With HSE06 ΔSCF, we obtain for a Hf atom (bonded to 1 H at 1.97 Å, 5 O at 1.98 to 2.36 Å and 1 Si at 2.79 Å; bonded to the added H; 1.3 Å into the amorphous HfO2 from the interface) at an O vacancy with added H (charge -1; 1.6 Å into the amorphous HfO2 from the interface) in a stack of amorphous SiO2 capped with amorphous HfO2 (remark: atoms' shifts narrowly missed their lab check; one small model of the interface; includes a wider rearrangement of the stack; atoms move off their sites; the frozen core made Hf's shifts 21% too large in test molecules) a Hf 4f BE shift vs. the same atom without the defect of -0.76 eV.

With PBEsol ΔSCF on HSE06 geometries, we obtain for a Hf atom (bonded to 5 O at 1.89 to 2.17 Å; 2.9 Å from the defect's centre; 2.8 Å into the amorphous Hf0.5Zr0.5O2 from the SiO2/Hf0.5Zr0.5O2 interface nearest the channel's lower face) at interstitial H (charge +1; 4.9 Å into the amorphous Hf0.5Zr0.5O2 from the SiO2/Hf0.5Zr0.5O2 interface nearest the channel's upper face) in a stack of Hf0.5Zr0.5O2/SiO2/Si(001) (remark: atoms' shifts narrowly missed their lab check; one small model of the interface; without the defect, a final state kept from drawing electrons into an empty level; a final state kept from drawing electrons into an empty level; the frozen core made Hf's shifts 21% too large in test molecules) a Hf 4f BE shift vs. the same atom without the defect of 0.10 eV, a Hf 4f initial-state shift referenced to the same atom without the defect of 0.10 eV and a screening part of the defect-induced Hf 4f core-level shift (same atom, with vs. without the defect) of 0.00 eV.

With r²SCAN ΔSCF on HSE06 geometries, we obtain for a Hf atom (bonded to 6 O at 1.93 to 2.52 Å; 2.4 Å from the defect's centre; 1.4 Å into the orthorhombic Hf0.5Zr0.5O2 from the interface) at an O vacancy (charge +2; 0.4 Å into the orthorhombic Hf0.5Zr0.5O2 from the interface) in a stack of o-phase Hf0.5Zr0.5O2(100) on an amorphous SiO2 layer (remark: atoms' shifts narrowly missed their lab check; one small model of the interface; the alloy is an ordered stand-in; the frozen core made Hf's shifts 21% too large in test molecules; not converged with the cell's size) a Hf 4f BE shift vs. the same atom without the defect of 0.27 eV.

Calculations on a Hf atom (bonded to 6 O at 2.01 to 2.24 Å; 2.5 Å from the defect's centre; 4.3 Å into the amorphous HfO2 from the interface) at an O vacancy (charge +2; 3.1 Å into the amorphous HfO2 from the interface) in a stack of amorphous InGaZn4O7 capped with amorphous HfO2 with r²SCAN ΔSCF on HSE06 geometries (remark: atoms' shifts narrowly missed their lab check; one small model of the interface; includes a wider rearrangement of the stack; the frozen core made Hf's shifts 21% too large in test molecules) yield a Hf 4f XPS peak shift toward higher binding energy from the average position inside the amorphous HfO2 before the defect is introduced of 0.48 eV.